Computed values

When the 197Au Mössbauer spectrum of Ni3AuN [Cmmm] is calculated with r2SCAN meta-GGA, the Au quadrupole splitting is 0.09 mm/s, the principal component of the electric field gradient at the gold site is 0.84 ×10²¹ V/m² and the asymmetry parameter of the electric field gradient at Au is 0.22. We ran r2SCAN meta-GGA on the 193Ir Mössbauer spectrum of LaHfTaIr2 [I-4m2] and found that its Ir quadrupole splitting is -3.42 mm/s, its principal component of the electric field gradient at the iridium site is -21.7 ×10²¹ V/m² and its asymmetry parameter of the electric field gradient at Ir is 0.37. We ran r2SCAN meta-GGA on the 193Ir Mössbauer effect in La₃Ir₂Zn₉ [Immm, no. 71] and found that its Ir quadrupole splitting is 4.40 mm/s, its principal component of the electric field gradient at the iridium site is 25.9 ×10²¹ V/m² and its asymmetry parameter of the electric field gradient at Ir is 0.81. When the 197Au Mössbauer effect in Mg₃Au₃Al₂ [P6₃/mcm, no. 193] is calculated with r2SCAN meta-GGA, the Au quadrupole splitting is 0.29 mm/s, the principal component of the electric field gradient at the gold site is 2.64 ×10²¹ V/m² and the asymmetry parameter of the electric field gradient at Au is 0.53. We ran r2SCAN+rVV10 on the 197Au Mössbauer effect in AgAu₂SnTe₄ [I-42m, no. 121] and found that its Au quadrupole splitting is -0.11 mm/s, its principal component of the electric field gradient at the gold site is -0.99 ×10²¹ V/m² and its asymmetry parameter of the electric field gradient at Au is 0.00. We ran r2SCAN meta-GGA on the 197Au Mössbauer spectrum of AuSn3 [I-42m] and found that its Au quadrupole splitting is 0.92 mm/s, its principal component of the electric field gradient at the gold site is 8.49 ×10²¹ V/m² and its asymmetry parameter of the electric field gradient at Au is 0.35. We ran r2SCAN meta-GGA on the 197Au Mössbauer spectrum of LaAu2Ga2Sn [P-3m1] and found that its Au quadrupole splitting is 1.41 mm/s, its principal component of the electric field gradient at the gold site is 13.3 ×10²¹ V/m² and its asymmetry parameter of the electric field gradient at Au is 0.00. When the 197Au Mössbauer effect in Y₃AuAl₂ [P4/mmm, no. 123] is calculated with r2SCAN meta-GGA, the Au quadrupole splitting is -0.13 mm/s. We ran r2SCAN meta-GGA on the 197Au Mössbauer effect in YAu₂Zn₉ [I4₁/amd, no. 141] and found that its Au quadrupole splitting is 1.27 mm/s, its principal component of the electric field gradient at the gold site is 11.6 ×10²¹ V/m² and its asymmetry parameter of the electric field gradient at Au is 0.45. When the 193Ir Mössbauer spectrum of La12Ir6In [Im-3] is calculated with r2SCAN meta-GGA, the Ir quadrupole splitting is 4.46 mm/s, the principal component of the electric field gradient at the iridium site is 28.6 ×10²¹ V/m² and the asymmetry parameter of the electric field gradient at Ir is 0.26. When the 193Ir Mössbauer spectrum of Y3Mg3RhIr2 [P-62m] is calculated with r2SCAN meta-GGA, the Ir quadrupole splitting is 2.20 mm/s, the principal component of the electric field gradient at the iridium site is 14.3 ×10²¹ V/m² and the asymmetry parameter of the electric field gradient at Ir is 0.00. When the 197Au Mössbauer spectrum of SrCaAu2As2 [P-3m1] is calculated with r2SCAN meta-GGA, the Au quadrupole splitting is 4.62 mm/s, the principal component of the electric field gradient at the gold site is 43.5 ×10²¹ V/m² and the asymmetry parameter of the electric field gradient at Au is 0.00. We ran r2SCAN meta-GGA on the 197Au Mössbauer effect in CaAu₄Ga₂ [I4/mmm, no. 139] and found that its Au quadrupole splitting is 1.24 mm/s, its principal component of the electric field gradient at the gold site is 10.4 ×10²¹ V/m² and its asymmetry parameter of the electric field gradient at Au is 0.85. When the 193Ir Mössbauer spectrum of Ba2PbIrO6 [C2/m] is calculated with r2SCAN meta-GGA, the Ir quadrupole splitting is 0.33 mm/s, the principal component of the electric field gradient at the iridium site is 1.99 ×10²¹ V/m² and the asymmetry parameter of the electric field gradient at Ir is 0.62. When the 197Au Mössbauer spectrum of Ca2AuSb [P4/mmm] is calculated with r2SCAN+rVV10, the Au quadrupole splitting is -1.32 mm/s, the principal component of the electric field gradient at the gold site is -12.4 ×10²¹ V/m² and the asymmetry parameter of the electric field gradient at Au is 0.00. When the 197Au Mössbauer effect in Zr₃AuC [Cmcm, no. 63] is calculated with r2SCAN meta-GGA, the Au quadrupole splitting is 3.17 mm/s, the principal component of the electric field gradient at the gold site is 28.0 ×10²¹ V/m² and the asymmetry parameter of the electric field gradient at Au is 0.64. We ran r2SCAN meta-GGA on the 197Au Mössbauer spectrum of La5Au2Ga [I4/mcm] and found that its Au quadrupole splitting is -1.26 mm/s, its principal component of the electric field gradient at the gold site is -10.5 ×10²¹ V/m² and its asymmetry parameter of the electric field gradient at Au is 0.93. We ran r2SCAN meta-GGA on the 197Au Mössbauer effect in MgAu₂(SO₄)₄ [Fdd2, no. 43] and found that its Au quadrupole splitting is -0.67 mm/s, its principal component of the electric field gradient at the gold site is -5.68 ×10²¹ V/m² and its asymmetry parameter of the electric field gradient at Au is 0.82. We ran r2SCAN meta-GGA on the 197Au Mössbauer effect in Au₂NbGa [P4/mmm, no. 123] and found that its Au quadrupole splitting is -0.32 mm/s, its principal component of the electric field gradient at the gold site is -3.04 ×10²¹ V/m² and its asymmetry parameter of the electric field gradient at Au is 0.00. We ran r2SCAN+rVV10 on the 197Au Mössbauer effect in AuAmBr₆ [C2/m, no. 12] and found that its Au quadrupole splitting is -0.92 mm/s, its principal component of the electric field gradient at the gold site is -8.33 ×10²¹ V/m² and its asymmetry parameter of the electric field gradient at Au is 0.50. When the 197Au Mössbauer effect in ScRhAu [P6₃/mmc, no. 194] is calculated with r2SCAN meta-GGA, the Au quadrupole splitting is -1.00 mm/s, the principal component of the electric field gradient at the gold site is -9.44 ×10²¹ V/m² and the asymmetry parameter of the electric field gradient at Au is 0.00. When the 193Ir Mössbauer effect in Eu₃Ir₂H₁₂ [P-3m1, no. 164] is calculated with r2SCAN meta-GGA, the Ir quadrupole splitting is 0.05 mm/s, the principal component of the electric field gradient at the iridium site is 0.34 ×10²¹ V/m² and the asymmetry parameter of the electric field gradient at Ir is 0.00. When the 193Ir Mössbauer effect in SrAgIrF₆ [P-31c, no. 163] is calculated with r2SCAN meta-GGA, the Ir quadrupole splitting is -1.06 mm/s, the principal component of the electric field gradient at the iridium site is -6.85 ×10²¹ V/m² and the asymmetry parameter of the electric field gradient at Ir is 0.00. We ran r2SCAN meta-GGA on the 197Au Mössbauer effect in Hf₃Ir₂AuAl₃ [P-62m, no. 189] and found that its Au quadrupole splitting is 3.03 mm/s, its principal component of the electric field gradient at the gold site is 28.6 ×10²¹ V/m² and its asymmetry parameter of the electric field gradient at Au is 0.00. When the 193Ir Mössbauer spectrum of Ba2IrCu [Amm2] is calculated with r2SCAN meta-GGA, the Ir quadrupole splitting is -3.80 mm/s, the principal component of the electric field gradient at the iridium site is -23.3 ×10²¹ V/m² and the asymmetry parameter of the electric field gradient at Ir is 0.60. We ran r2SCAN meta-GGA on the 197Au Mössbauer spectrum of La3Pd4Au2 [C2/m] and found that its Au quadrupole splitting is 2.48 mm/s, its principal component of the electric field gradient at the gold site is 21.7 ×10²¹ V/m² and its asymmetry parameter of the electric field gradient at Au is 0.69. We ran r2SCAN meta-GGA on the 197Au Mössbauer effect in Pt₂AuZn₄ [Cmmm, no. 65] and found that its Au quadrupole splitting is 3.25 mm/s, its principal component of the electric field gradient at the gold site is 30.6 ×10²¹ V/m² and its asymmetry parameter of the electric field gradient at Au is 0.09. We ran r2SCAN meta-GGA on the 193Ir Mössbauer effect in IrZn₂ [I4/mmm, no. 139] and found that its Ir quadrupole splitting is 0.52 mm/s, its principal component of the electric field gradient at the iridium site is 3.36 ×10²¹ V/m² and its asymmetry parameter of the electric field gradient at Ir is 0.00. When the 193Ir Mössbauer spectrum of CoIrPd [Pmmn] is calculated with r2SCAN meta-GGA, the Ir quadrupole splitting is 0.90 mm/s, the principal component of the electric field gradient at the iridium site is 5.84 ×10²¹ V/m² and the asymmetry parameter of the electric field gradient at Ir is 0.01. When the 193Ir Mössbauer effect in Y₅IrZn₄ [P4/mmm, no. 123] is calculated with r2SCAN meta-GGA, the Ir quadrupole splitting is -0.28 mm/s, the principal component of the electric field gradient at the iridium site is -1.84 ×10²¹ V/m² and the asymmetry parameter of the electric field gradient at Ir is 0.00. When the 197Au Mössbauer effect in FrCeAuTe₃ [Cmcm, no. 63] is calculated with r2SCAN+rVV10, the Au quadrupole splitting is -0.54 mm/s, the principal component of the electric field gradient at the gold site is -5.05 ×10²¹ V/m² and the asymmetry parameter of the electric field gradient at Au is 0.18. When the 197Au Mössbauer effect in CsAuUTe₃ [Cmcm, no. 63] is calculated with r2SCAN+rVV10, the Au quadrupole splitting is -0.53 mm/s, the principal component of the electric field gradient at the gold site is -5.00 ×10²¹ V/m² and the asymmetry parameter of the electric field gradient at Au is 0.15.